Q: What does r2SCAN-D4//ωB97X-D3(BJ) give for the gas-phase oxygen atom transfer reaction MoO2Br2 + CO → MoOBr2 + CO2 (remark: the same calculation in ωB97M-V missed its lab check on activation energies)?
A: The activation enthalpy at 298 K (from separated reactants, singlet path) is 90.8 kJ/mol.

Q: What does r2SCAN-D4//ωB97X-D3(BJ) give for MoF6 + CH3 → MoF5 + CH3F (abstraction, gas phase) (remark: the same calculation in ωB97M-V missed its lab check on activation energies)?
A: The activation enthalpy at 298 K (from separated reactants, doublet path) is -2.3 kJ/mol.